According to r2SCAN meta-GGA, intermetallic LaMgNi₂Ga₂ [#164] (pressure: 9 GPa) has a volume per atom of 16.5 Å^3/atom.
According to AM05, BaSb₂B₂O₇ [#155] has a volume per atom of 13.8 Å^3/atom.
According to HSE06 hybrid DFT, Rb₄HIBr₂ [#10] has a volume per atom of 42.3 Å^3/atom.
At the rigid-ion Morse (force field) level, Ba2ZrSnO6 [Fm-3m] shows a volume per atom of 14.4 Å^3/atom.